Calculated properties

formula; space group; method; result
SrV3O7; Pmmn, No. 59; r²SCAN+U; "V 3d orbital occupancy per atom 3.0; centre of gravity of the occupied V 3d states with respect to the top of the valence band -3.56 eV; O 2p orbital occupancy per atom 4.9; centre of gravity of the occupied O 2p states with respect to the top of the valence band -4.03 eV"
Fe2OsBr8; C2/m, No. 12; r²SCAN+U+rVV10; "electron effective mass along a direction 6° from the reciprocal axis c* 2.5 mₑ; effective electron mass at 6° to the a direction 15 mₑ; me* along b 17 mₑ"